Computed values

rhombohedral KSnF3 (space group R-3, #148), O replacing F (O_F), dopant: O, 8.33%
functional: r2SCAN
net spin moment of the cell: 1 μB
largest spin moment on one atom: 0.172 μB

Sr2CuB2O6 (space group P21/c), neutral O vacancy (site 1 of 3), 44-atom cell
functional: PBEsol
net spin moment of the cell: 2 μB
largest spin moment on one atom: 0.583 μB

monoclinic MgFe2O4 (space group P2/m, #10), Mn replacing Fe (Mn_Fe), substitution level 1/8
functional: PBEsol
net spin moment of the cell: 1 μB
largest spin moment on one atom: 3.244 μB

VCl2I (space group Amm2), Hf substituting for V, 1 in 8
functional: HISS
net spin moment of the cell: 15 μB
largest spin moment on one atom: 2.444 μB

monoclinic GeSi2 (space group P2_1/m, #11), neutral Ge-site vacancy (V_Ge) (next to 2 Ge and 2 Si), supercell of 48 atoms
functional: LDA
remark: doubtful
net spin moment of the cell: 0.213 μB
largest spin moment on one atom: 0.020 μB

cubic AuInCr4S8 (space group F-43m, #216), neutral In on the Cr site (In_Cr), supercell of 28 atoms
functional: AM05
net spin moment of the cell: 20.96 μB
largest spin moment on one atom: 3.059 μB

PdSi3P4 (space group I-42m), neutral P vacancy, 32-atom cell
functional: HSE06
remark: doubtful
net spin moment of the cell: 0.000 μB
largest spin moment on one atom: 0.000 μB

KTlI2 (space group R-3m), Cd substituting for Tl, 1 in 7
functional: r2SCAN+rVV10
net spin moment of the cell: 1 μB
largest spin moment on one atom: 0.528 μB

tetragonal Ca2ZnN2 (space group I4/mmm, #139), Cu replacing Zn (Cu_Zn), substitution level 1/5
functional: PBEsol
remark: doubtful
net spin moment of the cell: 0.259 μB
largest spin moment on one atom: 0.053 μB

LuCuO2 (space group R-3m), Zr substituting for Lu, 1 in 7
functional: PBEsol
remark: doubtful
net spin moment of the cell: 0.336 μB
largest spin moment on one atom: 0.061 μB

orthorhombic CrAs2 (space group Pnn2, #34), S replacing As (S_As), substitution level 1/24
functional: PBEsol
remark: doubtful
net spin moment of the cell: 0.296 μB
largest spin moment on one atom: 2.169 μB

trigonal Ba3Sc2WO9 (space group P-3m1, #164), neutral Ba-site vacancy (V_Ba) (site 1 of 2), supercell of 30 atoms
functional: r2SCAN+D3(BJ)-ATM
net spin moment of the cell: 2 μB
largest spin moment on one atom: 0.405 μB

TiSiO4 (space group F-43m), neutral Si vacancy, 24-atom cell
functional: WC
net spin moment of the cell: 4 μB
largest spin moment on one atom: 0.838 μB

2H-SiC (space group P6_3mc, #186), W replacing Si (W_Si), substitution level 1/36
functional: HLE17
net spin moment of the cell: 2.014 μB
largest spin moment on one atom: 1.580 μB

MnTa2F12, neutral F vacancy (site 6 of 6) in a sheet, 30-atom cell
functional: r2SCAN+rVV10
net spin moment of the cell: 11 μB
largest spin moment on one atom: 4.409 μB

MgTa2Pd9 (space group P4/mmm), Mo substituting for Ta, 1 in 8
functional: PBEsol
remark: doubtful
net spin moment of the cell: 1.874 μB

wolframite-type MgMoO4 (space group P2/c), Re substituting for Mg, 1 in 4
functional: mBJ
net spin moment of the cell: 1 μB
largest spin moment on one atom: 2.336 μB

orthorhombic GdMnGe2O7 (space group Cmme, #67), F replacing O (F_O) (next to 2 Ge), substitution level 1/28
functional: PBEsol
net spin moment of the cell: 45 μB
largest spin moment on one atom: 6.878 μB

tetragonal W4MoO12 (space group I4/mmm, #139), vanadium replacing W, substitution level 1/8
functional: vdW-DF2
remark: doubtful
net spin moment of the cell: 4.555 μB

cubic SrTiO3 (space group Pm-3m, #221), Zr replacing Sr (Zr_Sr), substitution level 1/8
functional: PBEsol
remark: doubtful: the moment doesn't fit the electron count, so bands are partly filled on this k-mesh
net spin moment of the cell: 0.667 μB
largest spin moment on one atom: 0.281 μB

orthorhombic Cr2TiO4 (space group Fddd, #70), neutral O self-interstitial (O_i), supercell of 28 atoms
functional: PBEsol
net spin moment of the cell: 0.000 μB
largest spin moment on one atom: 2.858 μB

FeGa3 (space group P42/mnm), Rh substituting for Ga (2-fold site), 1 in 24
functional: PBEsol
remark: doubtful: the moment doesn't fit the electron count, so bands are partly filled on this k-mesh
net spin moment of the cell: 1.818 μB
largest spin moment on one atom: 0.655 μB

3R-AgAlO2, P replacing O (P_O), substitution level 1/26
functional: AM05
net spin moment of the cell: 0.998 μB
largest spin moment on one atom: 0.288 μB

monoclinic W2Mo2S7Te (space group Pm, #6), Bi replacing Mo (Bi_Mo) (next to 5 S and 1 Te), substitution level 1/4
functional: rev-vdW-DF2
remark: doubtful
net spin moment of the cell: 0.000 μB
largest spin moment on one atom: 0.000 μB